When cobalt(0001) bonded to hafnium nitride (001) (rock salt type) is calculated with r2SCAN+rVV10, the ideal work of separation (W$_{sep}$) is 3.35 J m-2, the interfacial work of adhesion (bounded above by 2γ of the metal) is 3.35 J m-2, the contact angle is 71.7 deg and the equilibrium interfacial distance d$_0$ is 2.20 Å.